{"formula": "glassy Zr54Ni21Cu17Si8", "xc": "DFT (r2SCAN)", "remark": "a learned potential made the glass", "Kubo-Greenwood resistivity at 300 K [μΩ cm]": 185}